Computed values

Ca1 Ge2 [#164] / r²SCAN / cell volume per atom 23.0 A^3/atom
Ce2 Fe3 Ni1 [#166] / r2SCAN+rVV10 / cell volume per atom 15.8 A^3/atom
Cd2 O5 Sc2 [#12] / r²SCAN / cell volume per atom 13.0 A^3/atom
ordered Sn₀.₅Ge₀.₅O₂ [#63] / r2SCAN+rVV10 / cell volume per atom 12.2 A^3/atom
Cs3 Fe1 I5 [#65] / r2SCAN+U+rVV10 / cell volume per atom 44.7 A^3/atom
Ca4 Ni1 O5 [#31] / r2SCAN+U / cell volume per atom 13.0 A^3/atom
Bi3 La1 O6 [#191] / r2SCAN+rVV10 / cell volume per atom 16.9 A^3/atom
Cu3 Ni1 O6 [#73] / r2SCAN+U / cell volume per atom 9.7 A^3/atom